r2SCAN predicts that AlB3N4 (P-43m) has an a of 3.823 angstrom, a crystal density of 3.430 g/cm3, a nearest-neighbor distance averaged over all atoms of 1.639 angstrom, a minimum first-shell distance around Al of 1.774 angstrom and a maximum first-shell bond length around aluminum of 1.774 angstrom.
PET-OMat-S (machine-learned potential) predicts that intermetallic TiRu$_{2}$ (Cmmm, orthorhombic) has an isotropic shear modulus μ (Hill approximation) of 51.23 GPa, a VRH Young's modulus of 142.3 GPa, a Poisson's ratio (Voigt–Reuss–Hill average) of 0.389, a polycrystalline P-wave velocity of 5.431 km/s, a shear sound speed (polycrystalline) of 2.318 km/s and a Debye temperature from elastic wave velocities of 319.8 K.
PET-OMAD-S (machine-learned potential) gives CsYSSe (R3m, rhombohedral) a ΔE$_{f}$ of -1.83 eV/atom.
SevenNet-0 (machine-learned potential) predicts that Mg3TaIr4 (P4/mmm) has a bulk modulus B$_{0}$ of 165 GPa.
PBEsol gives intermetallic CoCu$_{5}$ (P4/mmm, tetragonal) a lowest Γ-point phonon frequency excluding acoustic modes (imaginary reported as negative) of 92.21 1/cm.
r2SCAN predicts that HfSb$_{2}$ (hafnium antimonide) (P4/nmm, tetragonal) has an a of 4.119 angstrom, a c of 8.567 angstrom, a crystal density of 9.645 g/cm3 and a nearest-neighbor distance averaged over all atoms of 2.969 angstrom.
SevenNet-0 (machine-learned potential) predicts that Mg$_{2}$TiTaN$_{4}$ (magnesium titanium tantalum nitride) (P2/m, monoclinic) has a bulk modulus B$_{0}$ of 180 GPa.
PBEsol predicts that Mg$_{2}$GeO$_{4}$ (Imma, orthorhombic) (remark: doubtful) has a directional harmonic mean hole mass ⟨1/m$_{h}$*⟩⁻¹ of 3.081 mₑ.